amorphous SiO2 with 4.1×10¹⁴ OH/cm², MoCl5 adsorbed on a full inhibitor layer of octylphosphonic acid (bound by OctPO3H2 + OH* → PC8H18O3* + H2O; 4.1 per nm²), less one molecule per cell,, lateral cell area: 1.45 nm² by transition-state theory on optB88-vdW//r²SCAN+rVV10 (remark: not checked against measurements; one patch of a glass that a learned potential made; the reference layer relaxed to a lower form; the slab has a lower form; with estimated vibrations) => E_a(molecular desorption, 400 °C) in the Arrhenius rate law 0.78 eV, log10[k_des,mol (s⁻¹)] at 250 °C 9.0, log10[k_des,mol (s⁻¹)] at 400 °C 10.7, log10[k_des,mol (s⁻¹)] at 550 °C 11.8
clean (110) facet of W, reaction C4H11OSi* → CH3* + C3H8OSi* at a full inhibitor layer of methoxytrimethylsilane (bound by SiMe3(OMe) → SiC4H11O* + ½ H2; 2.7 per nm²), lateral cell area: 1.48 nm² by transition-state theory on rev-vdW-DF2//r²SCAN+rVV10 (remark: r2SCAN+rVV10 missed its lab check on layers' densities and losses; other bonds change too; some of the layer's molecules broke further as it was packed; the products may lie far above their lowest places; with estimated vibrations) => log10 of the rate constant of the reverse reaction in s⁻¹ at 250 °C -11.3
clean (110) facet of Mo, reaction [C6H12BO2]* + MoO2Cl2 → Cl* + [C6H12BO2]MoO2Cl* at a full inhibitor layer of pinacolborane (bound by HBpin → BC6H12O2* + ½ H2; 2.6 per nm²), lateral cell area: 1.54 nm² by r²SCAN+rVV10 (remark: not checked against measurements) => reaction energy from the separated reactants to the adsorbed products -4.12 eV
amorphous MoO3 with 4.1 OH per nm² (a model of molybdenum's native oxide), carrying the product of O-H* + Ru(dmpd)2 → O-Ru(dmpd)* + Hdmpd, H2 adsorbed, lateral cell area: 1.46 nm² by optB88-vdW//r²SCAN+rVV10 (remark: not checked against measurements; one patch of a glass that a learned potential made; the precursor's own reaction is doubtful) => E_ads of the molecule (negative = bound) -0.16 eV